Calculated properties

Compound & Symmetry & System & Method & Remark & Result \\
\hline
epitaxial V strained to the in-plane lattice of Au(110) & - & - & DFT-PBEsol & the same calculation in r2SCAN+rVV10 missed its lab check on wetting & layer 1 addition energy per atom, relative to the equilibrium bulk metal (negative: wets) 1.01 eV; excess surface energy of the monolayer-covered substrate over the bare substrate, bulk-metal reference 1.37 J/m^2; overlayer-to-subsurface energy difference per atom, E_sub − E_surf, for the first ML capped by one substrate layer -0.51 eV \\
wurtzite AlN doped with 16.7% Lu on the cation sites & - & (0001) film at -1% biaxial strain, one quasi-random Al40Lu8N48 cell & DFT-PBEsol & the same calculation in r2SCAN+rVV10 missed its lab check & electromechanical coupling coefficient k_t² 8.9 % \\
single Rh adatom at an Ag-substituted B-type step of Rh(111), with every second edge atom replaced by Ag & - & - & transition-state theory on PBEsol & the same calculation in r2SCAN+rVV10 missed its lab check on barriers; the adatom is metastable, as it's lower once it enters or rearranges the surface; the added element's arrangement is assumed & jump rate per path parallel to the step at its foot, 25 °C 3.0 s⁻¹; jump rate per path parallel to the step at its foot, 100 °C 720 s⁻¹; jump rate per path parallel to the step at its foot, 250 °C 370000 s⁻¹; jump rate per path parallel to the step at its foot, 400 °C 1.2e+07 s⁻¹ \\
aqueous cleavage of the Sn-O bond of Sn(OH)3-OZn(OH)(H2O)2 (a cluster model of an oxide of In, Ga, Zn or Sn, such as IGZO or ITO) by water & - & 3 further explicit waters, in pure water, hydrolysis & ωB97M-V/SMD//B3LYP-D4 & this method missed its lab check; the change with temperature is unreliable; the metal has fewer neighbors than in many solids, so may react far more easily than its film; the metal may hold too few waters; ωB97M-V's barriers on metals are below measured ones; forms with a further bridge, which can be much lower, were left out & largest free energy barrier at 80 °C measured from the reactants or any preceding minimum 56.0 kJ mol⁻¹; log10 of the pseudo-first-order Eyring rate constant per bond in s⁻¹ at 80 °C in pure water 4.6; largest free energy barrier at 160 °C measured from the reactants or any preceding minimum 58.3 kJ mol⁻¹; log10 of the pseudo-first-order Eyring rate constant per bond in s⁻¹ at 160 °C in pure water 5.9 \\
gaseous Ti(NHMe)(OMe)3 & - & name: trimethoxo(methylamido)titanium & ωB97M-V without VV10//ωB97X-D3(BJ) & not checked against measurements & mean static electronic polarizability ⟨α⟩ 17.2 Å³ \\
magnesium metal & I4/mmm & r2SCAN structure & DFT-PBEsol & in the main functional it relaxed into a higher symmetry; the lattice has imaginary phonons at 295 K in one or more functionals & Fermi velocity averaged over the Fermi surface 12.7 ×10⁵ m/s \\
H2O2 adsorbed on bare amorphous InGaZnO4 & - & coverage 0.86 per nm², intact & r²SCAN+rVV10 & one small patch, and a learned potential made the glass; at best metastable, as a reacted form is lower in r2SCAN+rVV10 & min. d(O–Zn), adsorbate O to surface Zn 2.10 Å; shortest hydrogen bond (O-H···O), adsorbate H to acceptor 1.65 Å; largest adsorption-induced change in O-H bond length 0.038 Å; largest Δd(O-O) on adsorption 0.002 Å \\
methylated amorphous SiO2 with 2.8 Si-CH3/nm² and 1.4 OH/nm² (model of SiOCH) & - & reaction O-H* + Hf(OiPr)4 → O-Hf(OiPr)3* + iPrOH (Hf(OiPr)4 = tetraisopropoxohafnium), 1.45 nm² cell & r²SCAN+rVV10 & one patch of a glass that a learned potential made; the slab may have a lower form & product-state length of the newly formed Hf–O bond 1.97 Å \\
Si–C cleavage reaction SiF3–CH3 + F⁻ + NH4⁺ in water (cluster model of low-k OSG) & - & 3 further explicit waters, etchant at 1 mol/L, its parts already together, associative path & ωB97M-V/C-PCM//B3LYP-D4 & this method missed its lab check; the change with temperature is unreliable & log10 of the reaction rate per bond in 1/s from the Eyring equation at 80 °C with the preassociated etchant complex at 1 M -7.0 \\
NH2- and NH-covered beta-phase Si3N4(0001) (6.0 and 6.0 per nm², respectively) & - & N atom (in AlCl2H5HfN3; bonded to H, Al and Hf; donating an H bond to N) of the adsorbed product of the step Hf-N-H* + AlCl3 → Hf-N-AlCl2* + HCl (earlier: HfCl4 binds at N-H and loses Cl as HCl, then NH3 replaces the grafted group's Cl with NH2, releasing HCl (three times)), coverage 0.67 per nm² & HSE06 ΔSCF on r²SCAN+rVV10 geometries & not checked against measurements; the product may have lower forms & N 1s chemical shift referenced to the nitrogen atom bonded to 3 H in the free NH3 molecule -5.87 eV \\
a-In–Ga–Zn–O with cation ratio In:Ga:Zn = 2:2:1 & - & Ga atom (bonded to 4 O at 1.81 to 1.87 Å) (the higher in coupling of 2 such), defect-free, quenched sample 8 & r²SCAN with semicore states & such values missed their lab check; a learned potential made the glass & gallium-71 quadrupolar coupling C_Q 18.5 MHz \\
TiN(001)/m-HfO2(010)/TiN(001) stack & - & Hf atom (bonded to 5 O at 1.96 to 2.29 Å, 1 H at 2.07 Å and 1 N at 2.29 Å; bonded to the added H; 2.5 Å into the monoclinic HfO2(010) from the electrode's outer plane) at interstitial H (1.7 Å into the monoclinic HfO2(010) from the electrode's outer plane) in a stack & DFT-r2SCAN & one small model of the interface; the stack has a lower, rebuilt form; includes a wider rearrangement of the stack; atoms move off their sites & ground-state QTAIM charge of Hf 2.59 e; electron gain on the core-hole atom in bands within about 1 eV of the Fermi level 0.52 \\
0.781 at.% Sb-substituted Si (Fd-3m, impurity density 3.9×10²⁰ cm⁻³) & - & periodic array of neutral dopants, at the undoped r2SCAN lattice, no spin-orbit coupling & HSE06 on r²SCAN geometries & not checked against measurements & ΔE_VBM (doped minus undoped, host cores aligned) -0.020 eV; Bloch spectral weight of the VB edge 100 %; atom-projected weight of Sb at the valence band edge EV 1.4 %; dopant-induced CB edge shift (host-core reference) -0.044 eV; spectral weight retained by the conduction band edge 99 %; Sb-projected weight of the conduction-band edge 2.9 % \\
reaction chain-C6* → CCCC* + C2* on Si-terminated MnP-type RhSi(011) (axes b < a < c) & - & chain-C6: a chain of bare carbon atoms & harmonic transition-state theory on RPBE//rev-vdW-DF2 & - & log10 of the rate constant of the forward reaction in s⁻¹ at 200 °C -7.3; log10 of the rate constant of the forward reaction in s⁻¹ at 300 °C -3.7; log10 of the rate constant of the forward reaction in s⁻¹ at 400 °C -1.2; log₁₀(k_−1/s⁻¹), reverse step, per site with θ = 1 for each reacting adsorbate, T = 300 °C 1.3 \\
Cr interstitial inside the layer of free-standing monolayer 2H-MoS2 & - & - & rev-vdW-DF2 & - & favored charge state with the Fermi energy at the gap centre 0.00 e \\
reactant complex of the gas-phase reaction Hf(CH3O)(MeCp)2(CH3) + SiH3NHSiH3 → Hf(N(SiH3)2)(CH3O)(MeCp)2 + CH4 & - & singlet; second reactant: a molecular model of an imide bridge; surface modeled: silicon nitride & ωB97M-V//ωB97X-D3(BJ) & not checked against measurements & ΔH_298 with respect to the isolated reactants -31.8 kJ mol⁻¹ \\
clean C54-TiSi2(001) & - & reaction [C4H9S]* + HfCl4 → Cl* + [C4H9S]HfCl3 at a full inhibitor layer of butanethiol (bound by BuSH → C4H9S* + H*; 5.1 per nm²), 1.57 nm² cell, gas at 10 Pa & transition-state theory on rev-vdW-DF2//r²SCAN+rVV10 & not checked against measurements; a higher saddle may lie on the way; from a constrained structure, not a true saddle; other bonds change too; the slab has a lower form; with estimated vibrations & Arrhenius activation energy at 250 °C, relative to the adsorbed state 2.66 eV; log10(k/s⁻¹) from the adsorbed state at 250 °C -13.7; log10 of the reverse rate constant in s⁻¹ at 250 °C -3.2; log10 of the reactive sticking probability at 250 °C -27.8 \\
the Al adatom on Al-terminated C2/m CuAl(11-1) & - & top atoms shifted to the lowest form found in the cut's own cell, cell with β = 125° & RPBE + transition-state theory with r²SCAN vibrations & the same calculation in r2SCAN missed its lab check on pure metals' adatoms; its lowest form is Al vacancy plus 2 × Al adatom; a lower form of the defect may exist; this form of the face wouldn't be stable in equilibrium; the path runs obliquely to this direction & base-10 logarithm of the defect diffusion coefficient (cm²/s) parallel to [1-10] at 300 °C -8.8 \\
W (110), bare & - & reaction [CH3S]* + HfCp(NMe2)3 → NMe2* + [CH3S]Hf(C5H5)(NMe2)2 (HfCp(NMe2)3 = (cyclopentadienyl)tris(dimethylamido)hafnium) at a full inhibitor layer of methanethiol (bound by MeSH → CH3S* + ½ H2; 8.1 per nm²), 1.48 nm² cell, gas at 10 Pa & transition-state theory on rev-vdW-DF2//r²SCAN+rVV10 & not checked against measurements; from a constrained structure, not a true saddle; with estimated vibrations & log10(k/s⁻¹) from the adsorbed state at 250 °C -45.9 \\
cyclo[C(CH2CH3)(O)CHCHCHCH] adsorbed on Ir(111) & - & - & rev-vdW-DF2 & - & minimum bond length from adsorbed-species oxygen to surface iridium 1.98 Å; minimum bond length from adsorbed-species carbon to surface iridium 2.11 Å; maximum C-C bond length within the adsorbate 1.56 Å; C–O bond length in the adsorbate 1.41 Å \\
oxygen vacancy near the a-SiO2/a-InGaZnO4 interface (model 2) & - & 5.4 Å into the amorphous SiO2 from interface 1, total charge 0, reaction: Si-Si + H2S → Si-SH + H-Si & RPBE & one path at one site in one model; an end point may not be fully relaxed; the path dips below its start; not checked against measurements & EIS relative to neutral site + H2S(g) 1.03 eV \\
nickel monosilicide & Pnma & Ti_i & RPBE on r²SCAN geometries & not checked against measurements; it pushes an atom of Ni off its site & solution energy of Ti relative to bulk Ti 1.61 eV \\
the reaction Ru(PhEt)(chd)* + O* → Ru(cyclo[C(CHCH3)CHCHCHCHCH])(chd)* + OH* on Ru(0001) & - & PhEt: ethylbenzene, chd: 1,3-cyclohexadiene & rev-vdW-DF2 & this method puts whole depositions too far uphill & reaction energy at infinite separation of the adsorbed species -1.93 eV \\
interstitial H in a stack of orthorhombic Hf0.5Zr0.5O2 between TiN(111) electrodes & - & 1.8 Å from the electrode's outer plane at interface 1, 6.3×10¹³ per cm² & DFT-HSE06 & one site in one model; run without spin & number of electrons transferred from the defect to the electrode (Bader) 0.16; Bader effective charge of the H atom (negative = electrons gained) -0.67 e \\
oxygen vacancy in amorphous In–Ga–Zn–O (In:Ga:Zn = 2:1:1) & - & mean over samples & DFT-HSE06 & a learned potential made the glass; not checked against measurements & Em (long-range, from the deepest site), q = +2 1.31 eV \\
reaction TiBr2(g) → TiBr(g) + Br(g) & - & - & PBE0-D3(BJ)//ωB97X-D3(BJ) & not checked against measurements & BDE(0 K) 4.31 eV \\
missing O atom with 2 F atoms added, near the boundary of amorphous Al2O3 on amorphous InGaZnO4 & - & 2.4 Å into the amorphous InGaZnO4 from interface 1 & HISS & one site in one model; a nearby site is lower; a lower state of another sort isn't counted; a lower structure may be missing; not checked against measurements & energy required to remove 2 F as free atoms, with EF at the VBM of amorphous InGaZnO4 3.97 eV; energy required to remove 2 F as free atoms, with EF at the mid-gap of amorphous InGaZnO4 7.53 eV \\
pristine (100) surface of TiN & - & reaction Ru(EtCp)(dmpd) → Ru(dmpd)* + EtCp* (Ru(EtCp)(dmpd) = (2,4-dimethylpentadienyl)(ethylcyclopentadienyl)ruthenium) at a full inhibitor layer of aniline (bound by aniline → C6H6N* + ½ H2; 4.5 per nm²), 1.78 nm² cell, gas at 10 Pa & transition-state theory on rev-vdW-DF2//r²SCAN+rVV10 & not checked against measurements; a structure isn't fully relaxed; a surface atom is drawn up, over an unknown barrier; from a constrained structure, not a true saddle; its electronic state is in doubt; with estimated vibrations & Arrhenius activation energy at 250 °C, relative to the adsorbed state 5.65 eV; log10(k/s⁻¹) from the adsorbed state at 250 °C -40.5; log10 of the reactive sticking probability at 250 °C -55.9 \\
hexagonal gallium(III) nitride & - & V_Ga, net spin 0 μB at charge +1 and 1 μB at charge 0, in a metastable form at charge 0 & HISS & the spin is unsure; may be a broken-symmetry spin state; such values missed their lab check & relaxation energy in charge state +1, from the equilibrium geometry of charge state 0 0.73 eV; Huang–Rhys S of the final charge state +1 after a vertical transition at the geometry of charge state 0 18; effective phonon energy ħΩ in charge state +1, along the +1/0 configuration coordinate 36 meV; relaxation energy in charge state 0, from the equilibrium geometry of charge state +1 0.72 eV; Huang–Rhys S of the final charge state 0 after a vertical transition at the geometry of charge state +1 17; effective phonon energy ħΩ in charge state 0, along the +1/0 configuration coordinate 37 meV \\
Mo (110), bare & - & reaction MoCp2H2 → MoH(C5H5)2* + H* (MoCp2H2 = bis(cyclopentadienyl)dihydridomolybdenum) at a full inhibitor layer of (dimethylamino)trimethylsilane (bound by SiMe3(NMe2) → SiC5H14N* + ½ H2; 2.0 per nm²), less one molecule per cell,, 1.54 nm² cell & r²SCAN+rVV10 & not checked against measurements; from a constrained structure, not a true saddle; the true top may be higher & TS energy relative to separated reactants -3.16 eV; shift of the transition-state energy by the inhibitor, inhibited less uninhibited surface, each at its best site 0.11 eV \\
Cl-covered Pd(110) at a coverage of 14.0 Cl atoms/nm², starting from the clean surface & - & 0.86 nm² cell & r²SCAN+rVV10 & a rebuilt layer, which a real surface needn't reach; from a provisional projection; its electronic state is in doubt; r2SCAN+rVV10's magnetism here may be an artefact & pre-modification mean ICOHP of the Pd-Pd back bonds that survive, at surface Pd that becomes bonded to 1 added Cl -0.87 eV; final-state average ICOHP of the unbroken back bonds to Pd of surface Pd atoms having 1 added Cl neighbours -0.88 eV \\
CCC adsorbed at the (011) face of IrSi with Si termination (axis convention b < a < c) & - & - & RPBE//rev-vdW-DF2 & the same calculation in rev-vdW-DF2 missed its lab check & ΔE_form (ref. CH4(g) and H2(g)) 7.22 eV \\